| Crystal | Space group | System | Functional | Remark | Result |
|---|---|---|---|---|---|
| surface reaction H2O2_ads → OOH_ads + H_ads on Rh(111) with 3.0 × 10¹⁴ cm⁻² of preadsorbed PF3 | - | lateral cell area: 1.01 nm² | RPBE//rev-vdW-DF2 | only an estimate, as no saddle converged; further bonds break past the saddle | activation energy from the adsorbed reactant 0.72 eV |
| missing Si atom close to the HfO2/Si(001) heterointerface | - | 1.6 Å into the Si from interface 2, the lower (001) face of Si against HfO2, at a site bonded to 4 Si | HISS | one site in one model; one charge is only metastable; a nearby site is lower; a lower state of another sort isn't counted; the defect moves or rebonds away from this site; includes a wider rearrangement of the stack; not converged with the cell's size; the same calculation in HSE06 missed its lab check | +1/0 CTL with respect to the VBM of Si 1.85 eV |
| β-Si3N4 | P63/m | Ir on Si's site, charge -2, spin 1/2, about C1 symmetry, nucleus: N with 2 Si at 1.64 Å and 1 Ir at 2.14 Å, 2.14 Å from the atom with the most spin | HSE06 | the ground state is unsure | ¹⁴N isotropic hyperfine coupling constant 32.5 MHz; ¹⁴N anisotropic hyperfine constant b (A∥ = a + 2b) 5.12 MHz; CQ(¹⁴N) -1.53 MHz; asymmetry parameter η 0.39; integrated spin magnetization in the atom's Voronoi volume 0.105 electrons; s contribution to the site's PAW-sphere spin magnetisation 0.011 electrons |
| In2O3 with an amorphous structure | - | In atom (bonded to 5 O; to 6 O without the defect; 2.46 Å from the defect) at an O vacancy holding one H (charge +1; as H on metal; the missing O was bonded to 4 In; nearest metals In at 2.3 Å, In at 2.4 Å, In at 2.5 Å, In at 2.5 Å and In at 3.0 Å) | HSE06 on r2SCAN geometries | such values missed their lab check, which had only other elements; a learned potential made the glass; the sign means little, as η is near 1 | C_Q(¹¹⁵In) -288 MHz |
| a free-standing (110) film of 6 cation layers cut from rutile (P42/mnm) GeO2 | - | 2×1 cell, bare, doped with 1 Si for Ge per 36 Å² cell, dopants in the second cation layer | LDA on r2SCAN+rVV10 geometries | the same calculation in r2SCAN+rVV10 missed its lab check | seg. energy vs. mid-slab position (negative = favourable) -0.040 eV per Si |
| bismuth- and tantalum-doped TiO2 anatase (1 Bi and 1 Ta in place of titanium in 16 formula units) | - | relaxed to zero stress, lowest-energy configuration sampled, SG P1, axes as in ideal anatase, a ≤ b | PBEsol on r2SCAN+rVV10 geometries | not checked against measurements | mean Born effective charge Z*aa of Ti 6.31 e; bb component of the Born effective charge tensor averaged over Ti sites 6.36 e; mean Born effective charge Z*cc of Ti 5.47 e; mean Born effective charge Z*aa of Bi 4.87 e; bb component of the Born effective charge tensor averaged over Bi sites 5.01 e; mean Born effective charge Z*cc of Bi 4.95 e |
| MoO2Cl2 on θ = 0.25 ML O (fcc hollows, 2×2) on Pt(111) | - | coverage 0.94 × 10¹⁴ cm⁻², molecular state | rev-vdW-DF2 | a bond of the surface opens | shortest interfacial Mo-O bond, adsorbate Mo to substrate O 1.82 angstrom |
| amorphous Ga-Zn oxide (Ga:Zn = 1:1) | - | O atom (bonded to 2 Ga and 1 Zn at 1.82 to 1.91 Å), defect-free, quenched sample 5 | HSE06 on r2SCAN geometries | such values missed their lab check; a learned potential made the glass | ¹⁷O NMR quadrupolar coupling parameter C_Q 5.29 MHz |
| sulfur diffusion along the (001) Σ5 twist boundary in fcc Ir | - | - | r2SCAN | this method missed its lab check | segregation energy referenced to the solute's lowest-energy site in bulk Ir (negative values favor segregation) -1.74 eV |
| amorphous GaZnO_x (Ga/Zn = 1/2) | - | Zn atom (bonded to 4 O; 3.89 Å from the defect) at an O vacancy (charge +2; the missing O was bonded to 1 Ga and 2 Zn; nearest metals Zn at 2.3 Å, Zn at 2.6 Å, Ga at 2.9 Å, Zn at 3.1 Å and Zn at 3.1 Å) | r2SCAN | such values missed their lab check; a learned potential made the glass | C_Q(⁶⁷Zn) -24.1 MHz; electric field gradient asymmetry parameter 0.41 |
| the reaction CH2CHCHC* → CHCHCHC* + H* on Al/Cu-terminated θ-CuAl2(101) | - | - | harmonic transition-state theory on RPBE//rev-vdW-DF2 | - | log10 of the site-normalized backward rate constant in s⁻¹ at unit coverages, 300 °C 6.8 |
| Sb 3-mer on clean Ge(100) reconstructed p(2×2) with buckled dimers | - | most stable 3D or vertical isomer | r2SCAN+rVV10 | - | minimum intra-cluster Sb-Sb bond length 2.81 angstrom; nearest-neighbour distance to surface Ge 2.72 angstrom; total Bader charge of the cluster 0.16 e; Hirshfeld-partitioned net spin moment on the supported cluster 0.8 Bohr magnetons; adhesion energy of the cluster to the support, without cluster relaxation energy (positive = attractive) 4.63 eV |